At the RPA, on RPBE's structures level, TiMnAs (10-11) [P-62m, no. 189] (sites: 1) shows a ΔE_C* (RPA) of 1.42 eV.

According to RPA, on RPBE's structures, beta-tungsten monoboride (111) [Cmcm, no. 63] (sites: 1) has a ΔE_C* (RPA) of 1.68 eV, a ΔE_O* (RPA) of -0.82 eV and an E_ads(C) − E_ads(O) (RPA) of 2.49 eV.